First-principles data

Q: What does HSE06 give for platinum incorporated on the iron sublattice in LiLa2FeO6 (R-3) (1/4 substitution) (remark: not the ground state)?
A: The computed E_LUMO − E_HOMO is 1.109 eV, the net spin magnetic moment per cell is 10 Bohr magnetons and the highest spin magnetic moment among all atomic sites is 2.719 Bohr magnetons.

Task: estimate the HSE06 result for SnGe3 (R-3m).
Answer: N(E) within ~0.4 eV of EF 0.037 states/eV per atom